With r²SCAN + SOC, we obtain for C15H26Br2N2Zn in P1 a valence-band spin splitting Δv of 9 meV, a valence-band spin-splitting strength αv of 0.11 eV Å and a conduction-band spin splitting of 0.00 meV. Calculations on C₃H₅N₅O in P2₁/c with r²SCAN+rVV10 yield a bulk-to-shear modulus ratio of 2.16, a longitudinal wave velocity of 4.73 km/s, a speed of sound (transverse waves) of 2.53 km/s, a mean acoustic wave velocity of 2.83 km/s, a Debye temperature (ΘD) of 405 K and a minimum lattice thermal conductivity of 1.3 W/mK.